DFT results

[DFT (PBEsol)] Ga5N2P3(100) [Imm2, orthorhombic], 3.6 Å film: electron affinity (EA) = 3.7 eV